DFT results

- hexagonal BaFe2O4 (space group P6_322, #182): r2SCAN+U maximum atomic magnetic moment μ_max 3.63 μB, saturation magnetization 0.00 T, energetic preference for ferromagnetism over the lowest-lying alternative ordering -353.2 meV per magnetic atom; vs measured: BaFe2O4 (Cmc21): ordered moment 4.58 μB (for Fe)
- tetragonal LaU2Se4 (space group I-42d, #122): PBE maximum atomic magnetic moment μ_max 2.66 μB, saturation magnetization 0.47 T, absolute spin polarisation at the Fermi level 89 %, energetic preference for ferromagnetism over the lowest-lying alternative ordering 34 meV per magnetic atom
- Zr2FeOs3 (space group P63/mmc): PBE maximum atomic magnetic moment μ_max 1.74 μB, saturation magnetization 0.00 T, absolute spin polarisation at the Fermi level 0.0 %, energetic preference for ferromagnetism over the lowest-lying alternative ordering -13 meV per magnetic atom
- tetragonal Sr2NiOsO6 (space group I4/m, #87): r2SCAN maximum atomic magnetic moment μ_max 1.71 μB, saturation magnetization 0.39 T, absolute spin polarisation at the Fermi level 100 %
- orthorhombic Ca3La3Sb4 (space group Amm2, #38): r2SCAN maximum atomic magnetic moment μ_max 0.08 μB, saturation magnetization 0.04 T, absolute spin polarisation at the Fermi level 62 %, energetic preference for ferromagnetism over the lowest-lying alternative ordering 40.8 meV per magnetic atom
- tetragonal CaCu3O4 (space group P4/mmm, #123): r2SCAN maximum atomic magnetic moment μ_max 0.66 μB, saturation magnetization 0.00 T, absolute spin polarisation at the Fermi level 0.0 %, energetic preference for ferromagnetism over the lowest-lying alternative ordering -45.8 meV per magnetic atom
- monoclinic V4HO5 (space group C2, #5): HSE06 maximum atomic magnetic moment μ_max 1.77 μB, saturation magnetization 0.00 T, energetic preference for ferromagnetism over the lowest-lying alternative ordering -70 meV per magnetic atom
- monoclinic Li2Fe2OSe3 (space group Pc, #7): r2SCAN maximum atomic magnetic moment μ_max 3.30 μB, saturation magnetization 0.00 T, energetic preference for ferromagnetism over the lowest-lying alternative ordering -429 meV per magnetic atom
- orthorhombic U2Si (space group Pnma, #62): r2SCAN maximum atomic magnetic moment μ_max 1.74 μB, saturation magnetization 0.00 T, absolute spin polarisation at the Fermi level 0.0 %, energetic preference for ferromagnetism over the lowest-lying alternative ordering -4.8 meV per magnetic atom
- monoclinic CoNi11In6 (space group Cm, #8): PBEsol maximum atomic magnetic moment μ_max 1.30 μB, saturation magnetization 0.00 T, absolute spin polarisation at the Fermi level 0.0 %, energetic preference for ferromagnetism over the lowest-lying alternative ordering -6 meV per magnetic atom
- NaPtAu2O4 (space group C2/m): r2SCAN maximum atomic magnetic moment μ_max 0.13 μB, saturation magnetization 0.04 T, absolute spin polarisation at the Fermi level 36 %, energetic preference for ferromagnetism over the lowest-lying alternative ordering 21 meV per magnetic atom
- triclinic Na2Fe3O6 (space group P-1, #2): r2SCAN maximum atomic magnetic moment μ_max 3.83 μB, saturation magnetization 0.00 T, energetic preference for ferromagnetism over the lowest-lying alternative ordering -90 meV per magnetic atom
- Fe7O10 (space group C2/m): r2SCAN+U maximum atomic magnetic moment μ_max 3.87 μB, saturation magnetization 0.00 T, energetic preference for ferromagnetism over the lowest-lying alternative ordering -155.4 meV per magnetic atom
- triclinic Sr4OsO6Cl (space group P-1, #2): r2SCAN+rVV10 maximum atomic magnetic moment μ_max 1.39 μB, saturation magnetization 0.00 T, energetic preference for ferromagnetism over the lowest-lying alternative ordering -8 meV per magnetic atom
- orthorhombic RbTiCl4 (space group Cmcm, #63): r2SCAN+rVV10 maximum atomic magnetic moment μ_max 0.80 μB, saturation magnetization 0.00 T, energetic preference for ferromagnetism over the lowest-lying alternative ordering -25 meV per magnetic atom
- Ba2MgIrO6 (space group Fm-3m): r2SCAN maximum atomic magnetic moment μ_max 1.10 μB, saturation magnetization 0.00 T